First-principles data

* Ge(100)-(2×1), with one H on each dimer atom, band of the N-C stretch of CH2 bonded to C and N (mixed with the C-C stretch of CH3 bonded to C; the lower in wavenumber of 2 such; one mode per cell) at the reacting site after the step Ge-H* + Hf(NEtMe)4 → Ge-NEtMe* + HfH(NEtMe)3, 1.3 nm² cell: DFT (PBEsol) (remark: not checked against measurements; the product may have lower forms; rough, from few k-points) IR intensity per cell summed over both in-plane directions 36 km/mol
* α-cristobalite SiO2(101) with 4.9 single silanols per nm², band of the skeletal bend at CH bonded to two C and Hf (the 2nd highest in wavenumber of 3 such; one mode per cell) at the reacting site after the step O-H* + Hf(MeCp)2Me(OMe) → O-Hf(MeCp)Me(OMe)* + MeCpH, 1.6 nm² cell: DFT (PBEsol) (remark: not checked against measurements; the product may have lower forms; rough, from few k-points) IR intensity per cell summed over both in-plane directions 0.4 km/mol